DFT results

* F-43m SiGe host with aluminum incorporated at 0.926% of the germanium lattice positions (2.2×10²⁰ cm⁻³), ordered alloy, periodically repeated neutral dopants, lattice constants fixed at the undoped r2SCAN values: r2SCAN (remark: not checked against measurements) mean stress-free linear lattice strain 0.025 %, linear lattice dilation per unit dopant density 1.15 Å^3, computed energy gap change attributable purely to doping-induced lattice strain 0.001 eV